Simulation summary

monoclinic RbMoF4 (P21/c); r2SCAN+U; Mo–F nearest-neighbor distance: 2.03 Å; Rb–F nearest-neighbor distance: 2.76 Å